Formula; Case; Functional; Remark; Result
amorphous InGaZnO_x (In/Ga/Zn molar ratio 5/1/6); "In atom (bonded to 6 O; 3.50 Å from the defect) at an O vacancy holding two H (charge 0; as two H on metals; the missing O was bonded to 1 In and 3 Zn; nearest metals Zn at 1.9 Å, Zn at 1.9 Å, In at 2.1 Å, Zn at 2.2 Å and In at 3.6 Å)"; r2SCAN; "such values missed their lab check, which had only other elements; a learned potential made the glass"; "C_Q (e²qQ/h) of ¹¹⁵In -164 MHz; η_Q 0.63"
amorphous InGaZnO_x (In/Ga/Zn molar ratio 3/1/2); "In atom (bonded to 6 O; to 5 O without the defect; 2.82 Å from the defect) at interstitial H (charge -1; as a hydroxyl; nearest metals Zn at 2.4 Å, Zn at 2.4 Å, Zn at 2.5 Å, In at 2.8 Å and In at 2.9 Å)"; LAK on r2SCAN geometries; "such values missed their lab check, which had only other elements; a learned potential made the glass; metals trap two of the electrons, and in HSE06 such forms are almost never as stable as charge +1"; C_Q (e²qQ/h) of ¹¹⁵In 218 MHz
amorphous InGaZnO_x (In/Ga/Zn molar ratio 10/1/1); "In atom (neighbours O at 2.03, 2.10, 2.19 and 2.31 Å; H at 1.85 Å; nearest metal Ga at 3.16 Å; 1.85 Å from the defect) at an O vacancy holding one H (charge +1; as H on metal; the missing O was bonded to 4 In; nearest metals In at 2.0 Å, In at 2.3 Å, In at 2.6 Å, In at 2.7 Å and Ga at 3.4 Å)"; LAK on r2SCAN geometries; "such values missed their lab check, which had only other elements; a learned potential made the glass"; "C_Q (e²qQ/h) of ¹¹⁵In -269 MHz; η_Q 0.39"
InGaZnO4 (amorphous); "In atom (bonded to 5 O; 3.82 Å from the defect) at interstitial H (charge +1; as a hydroxyl; nearest metals Zn at 2.3 Å, Zn at 2.3 Å, Zn at 2.5 Å, In at 2.6 Å and Ga at 2.9 Å)"; LAK on r2SCAN geometries; "such values missed their lab check, which had only other elements; a learned potential made the glass"; C_Q (e²qQ/h) of ¹¹⁵In -184 MHz